SiH2I adsorbed on Si-terminated NiSi2(111) precovered with 6.1 I per nm², 1.15 nm² cell; rev-vdW-DF2; net Bader charge of the adsorbate: 0.07 e; ΔWF on adsorption: -0.23 eV; largest harmonic frequency of the adsorbed species: 2208 cm⁻¹
amorphous phase of Al3O3N, reaction Al-O + NH3 → Al-NH2 + H-O of one molecule with one Al-O bond, at one 1.77 Å bond picked as typical, with the attacked Al bonded to 3 O and 1 N, and the leaving O to 3 Al at angles of 112° and 114° to the bond, in the product; r²SCAN+rVV10 (remark: a learned potential made the glass; other bonds change too; the attacked bond doesn't fully break); Bader charge on the attacked Al atom: 2.48 e; partial charge (Bader) on the leaving O: -1.52 e; q_Bader(N of the molecule): -1.71 e; Bader charge on the transferred H atom: 0.63 e
reaction Al(dmap)(CH3)2* → Al(CH3)2* + dmap* on Al/Ni-terminated NiAl(110) precovered with 2.4 dmap per nm², 1.64 nm² cell, dmap: 1-dimethylamino-2-propoxide; rev-vdW-DF2 (remark: the layer has a lower arrangement that the search missed; the layer rearranges into a higher form than its reference, and a lower one may exist); transition-state Al–O bond length for the bond being broken: 2.83 Å; rigid-slab imaginary frequency at the first-order saddle point, given as a positive number: 88 cm⁻¹; net charge on the adsorbate at the saddle point (Bader partitioning): -0.33 e; ZPVE correction to the forward barrier height: -0.03 eV
amorphous ternary oxide containing gallium and zinc in a mole ratio of 2 to 1, Zn atom (bonded to 4 O; 3.87 Å from the defect) at interstitial H (charge -1; as H on metal; nearest metals Ga at 1.5 Å, Zn at 2.2 Å, Ga at 2.7 Å, Ga at 3.2 Å and Zn at 3.7 Å); LAK on r²SCAN geometries (remark: such values missed their lab check; a learned potential made the glass; usually not the lowest form at this charge); C_Q (e²qQ/h) of ⁶⁷Zn: 34.2 MHz
reaction Ru(C6H6)(chd)* → Ru(cyclo[CH2CHCHCHCHCH])(C6H6)* + H* on Ru(10-15) precovered with 5.9 CO per nm², 1.69 nm² cell, chd: 1,3-cyclohexadiene; rev-vdW-DF2 (remark: this method missed its lab check on clean surfaces' barriers; any barrier to entering the layer is left out); apparent activation energy relative to the gas-phase reactant: -3.44 eV
a shorted capacitor of wurtzite Al0.67Sc0.33N (0001) between Ti-ended TiN(111) electrodes, 8 cation planes thick, ordered alloy with zigzag chains of the rarer cation, rock-salt TiN strained to fit the film, single domain, with Mg in place of all the outermost cations at its top interface, polarized toward the top interface; r²SCAN+rVV10 (remark: not checked against measurements; the electrode is strained by up to 5.6%; an interface reacted); normalized out-of-plane polarization P/P_bulk in the middle of the film: 103 %
4H-SiC in P63mc, Cl on C's site next to Ti on Si's site, 4H polytype, charge +2, spin 1/2, on the quasi-cubic site of C and the quasi-cubic site of Si, about Cs symmetry, nucleus: Si with 4 C at 1.82 to 1.91 Å, 3.23 Å from the atom with the most spin, mean of 2 alike; DD-PBE0 on HSE06 geometries (remark: the isotropic part lacks core polarization); Si-29 contact hyperfine constant: -10.7 MHz; anisotropic part b of the silicon-29 hyperfine interaction (where A∥ = a + 2b): -0.88 MHz
amorphous In-Ga oxide (In:Ga = 1:5), In atom (with a share of the trapped electrons; neighbours O at 2.07, 2.18, 2.23 and 2.50 Å; nearest metal Ga at 2.60 Å; 3.67 Å from the defect) at interstitial H (charge -1; as a hydroxyl; nearest metals Ga at 2.6 Å, In at 2.7 Å, Ga at 2.8 Å, Ga at 2.9 Å and Ga at 3.2 Å); HSE06 ΔSCF on r²SCAN geometries (remark: not checked against measurements; a learned potential made the glass; metals trap two of the electrons, and in HSE06 such forms are almost never as stable as charge +1; includes a lasting rearrangement of the glass; without the cell's charged background, about 0.2 eV higher per unit of positive charge); In 3d core-level shift (CLS) from the mean In binding energy in the pristine film: -0.40 eV
NbSi2 (niobium disilicide) in P6222, Ti at the Nb position (TiNb); DFT (r2SCAN) (remark: not checked against measurements); solution energy of Ti relative to bulk Ti and bulk Nb: -0.03 eV
c-boron monoarsenide, H–C defect pair (H_i–C_As), charge -1, C3v symmetry, local vibrational mode: the 7th highest of 7 found about its light atoms, 2-fold degenerate, in a phonon gap; DFT (r2SCAN) (remark: further local modes may be missing); kinetic energy distribution (KED) fraction for the C atom in the defect: 0.31; mode KE fraction on one B at 1.64 Å from defect C (max. of 3 values): 0.18; kinetic energy fraction of the mode localized on the 2nd largest contributor of the 3 B neighbors at 1.64 Å from the defect C: 0.18; squared amplitude of the normalised mass-weighted eigenvector on a B atom 1.64 Å from the defect C, 3rd largest of 3 such values: 0.18
the reaction SiH4* → SiH3* + H* on Si-terminated PtSi(011) (axes b < a < c) precovered with 15.8 Si per nm², 1.58 nm² cell; harmonic transition-state theory on rev-vdW-DF2 (remark: this method missed its lab check on clean surfaces' barriers; the search may have missed a lower arrangement of the layer); log10(k_f/s⁻¹) at 200 °C: 5.9; log10(k_f/s⁻¹) at 300 °C: 6.8; log10(k_f/s⁻¹) at 400 °C: 7.5; log10 of the fraction of gas-phase collisions with the surface that lead to reaction at 300 °C: -4.9
AlN(10-10) with OH and H coadsorbed one per site on all first-layer Al and N atoms respectively, band of the Al-O stretch of O bonded to Al and Hf (mixed with the Hf-O stretch of O bonded to Al and Hf; one mode per cell) at the reacting site after the step O-H* + Hf(NMe2)4 → O-Hf(NMe2)3* + HNMe2, cell area 0.9 nm²; rev-vdW-DF2 (remark: the product may have lower forms); bond length averaged over the stretching bonds: 1.726 Å
Ge-substituted diamond (Fd-3m, Ge/(Ge+C) = 1.56%, Ge content 2.8×10²¹ cm⁻³), periodic dopants in the neutral charge state, lattice vectors of the r2SCAN-relaxed undoped host, spin-orbit effects omitted; HSE06 on r²SCAN geometries (remark: not checked against measurements); dopant scattering strength for electrons 0.00 eV from the band edge at scattering vector 0.88 Å⁻¹, as rms matrix element times cell volume: 19 eV Å³
diamond cubic elemental silicon, Si–Bi defect pair (Si_i–Bi_Si), total magnetization (μB): 1 for q = 0, 0 for q = -1; DFT (r2SCAN) (remark: it has rearranged away from the named sites); ΔQ in the one-dimensional configuration coordinate diagram (0/-1): 0.82 amu^½ Å; maximum atomic displacement between charge states 0 and -1: 0.05 Å
the aqueous cleavage of the Si-O bond of Si(OH)2-O in the ring Si(OH)2O(SiH2O)4 (a cluster model of SiO2) by water (helped by NH3), 3 further explicit waters, etchant at 1 mol/L, associative path; r²SCAN-D4/SMD//B3LYP-D4 (remark: this method missed its lab check); largest free energy barrier at 25 °C measured from the reactants or any preceding minimum: 55.9 kJ/mol; common logarithm of the transition-state theory (TST) rate per bond per second in 1 molar etchant at 25 °C: 3.0
amorphous 2:1:2 indium-gallium-zinc oxide, Ga atom (bonded to 5 O; 3.65 Å from the defect) at an O vacancy holding two H (charge 0; as two H on metals; the missing O was bonded to 2 In and 1 Zn; nearest metals Zn at 2.0 Å, In at 2.1 Å, Zn at 2.9 Å, In at 3.1 Å and Zn at 3.4 Å); DFT (r2SCAN) (remark: not checked against measurements; a learned potential made the glass; includes a lasting rearrangement of the glass; with the core hole its sign may differ); Ga 1s binding energy shift in the initial-state approximation, relative to the Ga mean in the pristine film: 0.03 eV; initial-state contribution to the Ga 1s binding energy shift, referenced to the same atom with no defect present: -0.11 eV